Calculated properties

We ran HISS on an As• site back-bonded to two Ga and one As, near the interface of Al2O3 grown on As-terminated GaAs(001) (1.2 Å into the GaAs from interface 1, the upper As-terminated (001) face of GaAs against Al2O3, total charge 0, reaction: As• + H2O → As-OH + H) (remark: one path at one site in one model; the released atom ends up bonded, not free; not checked against measurements) and found that its energy of the initial state relative to the neutral dangling bond alone and H2O in the gas is -0.43 eV, its energy of the transition state relative to the neutral dangling bond alone and H2O in the gas is 0.62 eV and its energy of the final state relative to the neutral dangling bond alone and H2O in the gas is -0.54 eV.